According to r2SCAN+rVV10, Pb$_{4}$TeF$_{6}$ (R-3m) has an energy of formation of -2.2 eV/atom. According to HSE06 hybrid DFT, Ag$_{2}$BeSiTe$_{4}$ (I-42m) has an energy of formation of -0.2 eV/atom. At the r2SCAN+rVV10 level, Ba$_{2}$LaAg$_{5}$Se$_{6}$ (C2/m) shows an energy of formation of -1.2 eV/atom. At the HSEsol level, In2AlAs3 (I-4m2) shows an energy of formation of -0.4 eV/atom. At the r2SCAN meta-GGA level, CdInGaGeN$_{4}$ (Pc) shows an energy of formation of -0.2 eV/atom. At the r2SCAN meta-GGA level, AgZn2InS4 (I-42m) shows an energy of formation of -0.8 eV/atom. According to r2SCAN meta-GGA, In2Pb2Bi2Te (R-3m) has an energy of formation of -0.1 eV/atom. At the r2SCAN+rVV10 level, Cu$_{2}$HgGeTeS$_{3}$ (Cm) shows an energy of formation of -0.3 eV/atom. At the r2SCAN+rVV10 level, AlN (F-43m) shows an energy of formation of -1.7 eV/atom. Experiment gives AlN (hexagonal, P63mc) a formation enthalpy of -318.6 kJ/mol. At the r2SCAN+rVV10 level, InAsS (P2$_{1}$/m) shows an energy of formation of -0.5 eV/atom. At the r2SCAN meta-GGA level, YMnAsO$_{6}$ (P312) shows an energy of formation of -2.4 eV/atom. At the HSE06 hybrid DFT level, Sc$_{4}$In$_{2}$O$_{9}$ (P-3c1) shows an energy of formation of -3.0 eV/atom. At the r2SCAN meta-GGA level, ThHg$_{2}$ (P6$_{3}$/mmc) shows an energy of formation of -0.4 eV/atom. At the r2SCAN meta-GGA level, Ca5Ni2In (I4/mcm) shows an energy of formation of -0.2 eV/atom. According to r2SCAN+U, Mn$_{3}$TiO$_{8}$ (Pm) has an energy of formation of -2.2 eV/atom. According to r2SCAN+rVV10, MoAs$_{2}$Te$_{2}$ (P3m1) has an energy of formation of -0.2 eV/atom.